Computed values

With DFT (PBEsol), we obtain for CaPd3Si2 (P6/mmm) (wavelength: 633, thickness: 10) a minimum plasma frequency over polarization directions of 3.94 eV, a R(633 nm) of 55 %, a Q_LSP (−ε′/ε″) at 633 nm of 0.57, a CIELAB lightness of 75, an a* of 4 and a CIELAB b* of 4.
With DFT (r2SCAN), we obtain for Sr4NiAu (Pmc21) a minimum plasma frequency over polarization directions of 2.47 eV, a planar-surface α_s of 38 %, a Q_LSP (−ε′/ε″) at 633 nm of 0.81, a R(633 nm) of 61 %, a visible light transmittance of a film 10 nm thick of 49 % and a variation of reflectance R with polarisation at 633 nm of 6 points.
With DFT (r2SCAN), we obtain for NaHg (I4/mmm) a minimum plasma frequency over polarization directions of 5.31 eV, a planar-surface α_s of 22 %, a Q_LSP (−ε′/ε″) at 800 nm of 5.37, a R(800 nm) of 92 %, a visible light transmittance of a film 10 nm thick of 77 % and a variation of reflectance R with polarisation at 800 nm of 5 points.
Calculations on K2Pt2B (Fd-3m) (wavelength: 633, thickness: 10) with DFT (PBEsol) yield a minimum plasma frequency over polarization directions of 3.21 eV, a principal plasma energy ratio ħω_p,mid/ħω_p,max of 1, a R(633 nm) of 55 %, a Q_LSP (−ε′/ε″) at 633 nm of 0.58, a CIELAB lightness of 74 and an a* of 4.
With DFT (PBEsol), we obtain for SrMgIn8 (P4/m) (wavelength: 633, thickness: 10) a minimum plasma frequency over polarization directions of 5.75 eV, a R(633 nm) of 83 %, a Q_LSP (−ε′/ε″) at 633 nm of 1.44, a CIELAB lightness of 93, an a* of 0.00 and a CIELAB b* of -1.
With DFT (PBE), we obtain for Sr6PdPt (Fm-3m) (wavelength: 633, thickness: 10) a minimum plasma frequency over polarization directions of 1.71 eV, an energy width ΔE of the transparent range above the lowest plasmon resonance of 0.00 eV, a R(633 nm) of 52 %, a Q_LSP (−ε′/ε″) at 633 nm of 0.52, a CIELAB lightness of 80 and an a* of -9.
With DFT (r2SCAN), we obtain for Li15Cu8Si6 (P-3) (wavelength: 633, thickness: 10) a minimum plasma frequency over polarization directions of 2.06 eV, a principal plasma energy ratio ħω_p,mid/ħω_p,max of 1, a R(633 nm) of 56 %, a Q_LSP (−ε′/ε″) at 633 nm of 0.23, a CIELAB lightness of 78 and an a* of -6.
Calculations on CaScTaN3 (P3m1) with r²SCAN+rVV10 yield a minimum plasma frequency over polarization directions of 2.00 eV, a planar-surface α_s of 61 %, a Q_LSP (−ε′/ε″) at 1550 nm of 4.26, a R(1550 nm) of 69 %, a visible light transmittance of a film 10 nm thick of 54 % and a variation of reflectance R with polarisation at 1550 nm of 73 points.
Calculations on Ba6Pd2Si (P-62m) (wavelength: 633, thickness: 10) with DFT (PBEsol) yield a minimum plasma frequency over polarization directions of 1.66 eV, a R(633 nm) of 52 %, a Q_LSP (−ε′/ε″) at 633 nm of 0.08, a CIELAB lightness of 75, an a* of 5 and a CIELAB b* of -1.
With DFT (r2SCAN), we obtain for TaTe3 (P21/m) (wavelength: 633, thickness: 10) a minimum plasma frequency over polarization directions of 0.99 eV, a R(633 nm) of 42 %, a Q_LSP (−ε′/ε″) at 633 nm of 0.00, a CIELAB lightness of 71, an a* of 0.00 and a CIELAB b* of -2.
Calculations on AgSnSb3Te3 (R3m) (wavelength: 633, thickness: 10) with DFT (r2SCAN) yield a minimum plasma frequency over polarization directions of 2.35 eV, a principal plasma energy ratio ħω_p,mid/ħω_p,max of 0.95, a R(633 nm) of 81 %, a Q_LSP (−ε′/ε″) at 633 nm of 0.98, a CIELAB lightness of 92 and an a* of 0.00.
Calculations on NaTcO3 (Pm-3m) (wavelength: 633, thickness: 20) with DFT (PBEsol) yield a minimum plasma frequency over polarization directions of 5.74 eV, an energy width ΔE of the transparent range above the lowest plasmon resonance of 0.59 eV, a R(633 nm) of 80 %, a Q_LSP (−ε′/ε″) at 633 nm of 4.01, a CIELAB lightness of 56 and an a* of 69.
With DFT (r2SCAN), we obtain for SrGaN (P4/nmm) a minimum plasma frequency over polarization directions of 2.00 eV, a planar-surface α_s of 59 %, a Q_LSP (−ε′/ε″) at 633 nm of 0.00, a R(633 nm) of 38 % and a visible light transmittance of a film 10 nm thick of 62 %.
Calculations on Ta2SiCS4 (P-3m1) with r²SCAN+rVV10 yield a minimum plasma frequency over polarization directions of 0.17 eV, a planar-surface α_s of 60 %, a Q_LSP (−ε′/ε″) at 633 nm of 0.00 and a R(633 nm) of 21 %.
Calculations on SrHg2Sn2 (I4/mmm) (wavelength: 800, thickness: 10) with DFT (PBEsol) yield a minimum plasma frequency over polarization directions of 2.29 eV, a R(800 nm) of 66 %, a Q_LSP (−ε′/ε″) at 800 nm of 0.20, a CIELAB lightness of 82, an a* of -1 and a CIELAB b* of -2.
With DFT (r2SCAN), we obtain for RbNi3Se4 (P6/mmm) a minimum plasma frequency over polarization directions of 0.47 eV, a planar-surface α_s of 70 % and a visible light transmittance of a film 200 nm thick of 0.0 %.
With DFT (r2SCAN), we obtain for Cs7CdBC57 (Pm) (wavelength: 633, thickness: 10) a minimum plasma frequency over polarization directions of 0.85 eV, a principal plasma energy ratio ħω_p,mid/ħω_p,max of 0.95, an energy width ΔE of the transparent range above the lowest plasmon resonance of 0.48 eV, a R(633 nm) of 25 %, a Q_LSP (−ε′/ε″) at 633 nm of 0.00 and a CIELAB lightness of 35.
Calculations on RbK2Te3 (Cmcm) with r²SCAN+rVV10 yield a minimum plasma frequency over polarization directions of 0.37 eV, a planar-surface α_s of 62 %, a Q_LSP (−ε′/ε″) at 633 nm of 3.62, a R(633 nm) of 39 %, a visible light transmittance of a film 10 nm thick of 97 % and a variation of reflectance R with polarisation at 633 nm of 85 points.
Calculations on Pd10Pt12Cu5 (F-43m) (wavelength: 633, thickness: 10) with DFT (PBEsol) yield a minimum plasma frequency over polarization directions of 4.76 eV, a principal plasma energy ratio ħω_p,mid/ħω_p,max of 1, a R(633 nm) of 74 %, a Q_LSP (−ε′/ε″) at 633 nm of 0.87, a CIELAB lightness of 88 and an a* of 0.00.
Calculations on SrPd2Si2 (P4/nmm) (wavelength: 633, thickness: 10) with DFT (PBEsol) yield a minimum plasma frequency over polarization directions of 3.49 eV, a principal plasma energy ratio ħω_p,mid/ħω_p,max of 1, a R(633 nm) of 71 %, a Q_LSP (−ε′/ε″) at 633 nm of 1.20, a CIELAB lightness of 83 and an a* of 1.
With r²SCAN+rVV10, we obtain for Hg2InNbF6 (P-31m) a minimum plasma frequency over polarization directions of 0.12 eV, a planar-surface α_s of 43 %, a Q_LSP (−ε′/ε″) at 633 nm of 1.53 and a R(633 nm) of 55 %.
With DFT (PBEsol), we obtain for rock-salt NbC (Fm-3m) (wavelength: 633, thickness: 10) a minimum plasma frequency over polarization directions of 7.58 eV, a principal plasma energy ratio ħω_p,mid/ħω_p,max of 1, a R(633 nm) of 43 %, a Q_LSP (−ε′/ε″) at 633 nm of 0.04, a CIELAB lightness of 70 and an a* of 0.00.
With r²SCAN+rVV10, we obtain for CsNa2MgP (P4/nmm) a minimum plasma frequency over polarization directions of 0.36 eV, a planar-surface α_s of 52 %, a Q_LSP (−ε′/ε″) at 633 nm of 1.01, a R(633 nm) of 35 %, a visible light transmittance of a film 10 nm thick of 85 % and a variation of reflectance R with polarisation at 633 nm of 57 points.
Calculations on CaPt3B2 (P6/mmm) with DFT (r2SCAN) yield a minimum plasma frequency over polarization directions of 3.73 eV, a planar-surface α_s of 37 %, a Q_LSP (−ε′/ε″) at 800 nm of 0.75, a R(800 nm) of 63 %, a visible light transmittance of a film 10 nm thick of 37 % and a variation of reflectance R with polarisation at 800 nm of 35 points.
With DFT (PBE), we obtain for rock-salt SnSb (Fm-3m) (wavelength: 633, thickness: 10) a minimum plasma frequency over polarization directions of 8.67 eV, an energy width ΔE of the transparent range above the lowest plasmon resonance of 0.00 eV, a R(633 nm) of 88 %, a Q_LSP (−ε′/ε″) at 633 nm of 2.29, a CIELAB lightness of 95 and an a* of 0.00.
Calculations on In3NbS2 (P-6m2) (wavelength: 886, thickness: 10) with DFT (r2SCAN) yield a minimum plasma frequency over polarization directions of 1.57 eV, a R(886 nm) of 76 %, a Q_LSP (−ε′/ε″) at 886 nm of 1.41, a CIELAB lightness of 82, an a* of 2 and a CIELAB b* of 2.
Calculations on Ta2BS2 (P-3m1) (wavelength: 633, thickness: 10) with DFT (PBE) yield a minimum plasma frequency over polarization directions of 0.43 eV, a R(633 nm) of 25 %, a Q_LSP (−ε′/ε″) at 633 nm of 0.00, a CIELAB lightness of 61, an a* of -3 and a CIELAB b* of -5.
With DFT (PBEsol), we obtain for SrPd2Be2 (I4/mmm) (wavelength: 633, thickness: 10) a minimum plasma frequency over polarization directions of 3.21 eV, a R(633 nm) of 71 %, a Q_LSP (−ε′/ε″) at 633 nm of 0.96, a CIELAB lightness of 84, an a* of 0.00 and a CIELAB b* of 16.
With DFT (PBEsol), we obtain for YScSe2 (P-3m1) (wavelength: 633, thickness: 10) a minimum plasma frequency over polarization directions of 3.53 eV, a R(633 nm) of 46 %, a Q_LSP (−ε′/ε″) at 633 nm of 0.31, a CIELAB lightness of 63, an a* of 15 and a CIELAB b* of 17.
Calculations on BaAcIn6 (Fm-3m) (wavelength: 633, thickness: 10) with DFT (PBE) yield a minimum plasma frequency over polarization directions of 5.07 eV, a R(633 nm) of 77 %, a Q_LSP (−ε′/ε″) at 633 nm of 1.30, a CIELAB lightness of 89, an a* of 3 and a CIELAB b* of 3.
Calculations on LiBa2Sb3 (I4mm) with r²SCAN+rVV10 yield a minimum plasma frequency over polarization directions of 0.43 eV, a planar-surface α_s of 47 %, a Q_LSP (−ε′/ε″) at 1064 nm of 2.93, a R(1064 nm) of 69 %, a visible light transmittance of a film 10 nm thick of 71 % and a variation of reflectance R with polarisation at 1064 nm of 65 points.
Calculations on HfTiCCl2 (P21/m) (wavelength: 633, thickness: 10) with DFT (PBEsol) yield a minimum plasma frequency over polarization directions of 0.12 eV, a R(633 nm) of 32 %, a Q_LSP (−ε′/ε″) at 633 nm of 0.00, a CIELAB lightness of 56, an a* of 4 and a CIELAB b* of 2.